First-principles data

| Formula | Symmetry | Functional | Result |
|---|---|---|---|
| Ta2ZnGa2Al3 | P-4m2, tetragonal | DFT-r2SCAN | interband ε2 (0.5 eV) 17; interband ε2 (0.75 eV) 16; interband ε2 (1 eV) 13; interband ε2 (1.25 eV) 14; interband ε2 (1.5 eV) 17; interband ε2 (2 eV) 18 |
| Ga2Sn3 | R-3c, rhombohedral | DFT-r2SCAN | interband ε2 (0.5 eV) 201; interband ε2 (0.75 eV) 139; interband ε2 (1 eV) 84; interband ε2 (1.25 eV) 56; interband ε2 (1.5 eV) 44; interband ε2 (2 eV) 27 |
| La3Ni8Zn | R3m, rhombohedral | DFT-r2SCAN | interband ε2 (3 eV) 17; interband ε2 (5 eV) 10 |
| WRhPdPt | P4mm, tetragonal | DFT-r2SCAN | interband ε2 (3 eV) 20; interband ε2 (5 eV) 7.3 |